| formula | space group | system | method | remark | result |
|---|---|---|---|---|---|
| iron(II) sulfide (FeS) | P4/nmm, No. 129 | +1% uniaxial strain along [100] | HISS | - | density of states within about 0.2 eV of the Fermi level 0.298 states/eV per atom; mean Fermi velocity 4.816 10⁵ m/s |
| Ga2 Pd1 Y1 | R3̄m, No. 166 | - | vdW-DF3-opt1 | - | density of states within about 0.2 eV of the Fermi level 0.438 states/eV per atom; mean Fermi velocity 5.646 10⁵ m/s |
| P1 Sc4 Se3 | Pm3̄m, No. 221 | -1% biaxial strain in the (111) plane | LDA | doubtful | density of states within about 0.2 eV of the Fermi level 0.450 states/eV per atom |
| Au1 Pd2 V1 | P4/mmm, No. 123 | +0.75% uniaxial strain along [100] | SevenNet-0 (machine-learned potential) | - | volume 15.4 Å³/atom |
| Al1 In1 Zr2 | P4/mmm, No. 123 | -0.5% biaxial strain in the (100) plane | SCAN | - | density of states within about 0.2 eV of the Fermi level 0.610 states/eV per atom; mean Fermi velocity 4.368 10⁵ m/s; energy relative to the unstrained cell 0.945 meV/atom; mean in-plane stress, positive in tension -1.073 GPa |
| Pt4GaSi | P4/mmm | - | r2SCAN | - | volume 15.8 Å³/atom |
| Cu4 Ga2 Sc1 Zr1 | P6̄m2, No. 187 | - | PBEsol | - | formation energy -0.39 eV/atom |
| Cs1 O4 Rb1 Sc2 | P6̄m2, No. 187 | - | r2SCAN | - | calculated band gap 3.20 eV |
| RbCu4P3 | R-3m | - | r2SCAN | - | density 5.023 g/cm³; mean distance to the nearest neighbour 2.413 Å; lattice constant a 3.841 Å; lattice constant c 33.57 Å; mean distance from the Rb site to its 6 nearest neighbours 3.378 Å |
| Cu2 Hg2 In2 S5 Te1 | P1, No. 1 | - | PBEsol | - | formation energy -0.36 eV/atom |
| Ag1 C1 N1 O1 | P2₁/m, No. 11 | -4.5% uniaxial strain along [100] | r²SCANh | - | calculated smallest direct gap 4.362 eV |
| Zr4PtCu | I422 | - | EAM (force field) | without LO-TO splitting | highest zone-center phonon frequency 226 cm-1 |
| Y2SbTe | P4/mmm | on the lattice of In2SbTe | r2SCAN | - | mean distance to the nearest neighbour 3.050 Å; mean distance from the Y site to its 6 nearest neighbours 3.074 Å |
| Lu2 O6 Ti1 Zn1 | R3̄, No. 148 | - | PBEsol | - | volume 11.5 Å³/atom |
| Pt1 Sr2 Zn1 | R3m, No. 160 | - | MACE-MPA-0 (machine-learned potential) | - | formation energy -0.60 eV/atom |
| Ba1 Mg5 P4 | P3̄m1, No. 164 | +2.25% uniaxial strain along [1-100] | PBEsol | - | energy relative to the unstrained cell 2.348 meV/atom; uniaxial stress, positive in tension 1.534 GPa |